Simulation summary

Q: What does r2SCAN+rVV10 give for Pnnm FeP2(001) on Fm-3m ZrO2(110), fit 2?
A: The interface separation energy is 1.65 J/m^2, the shortest interatomic distance across the interface is 1.67 Å and the interface dipole potential step ΔV is 1.70 eV.

Q: What does r2SCAN+rVV10 give for CsCl-type TmTl (110) on a fcc Cu (100) substrate, lattice match 3?
A: The interface separation energy is 2.56 J/m^2, the shortest interatomic distance across the interface is 2.72 Å and the contact potential difference is -0.712 eV.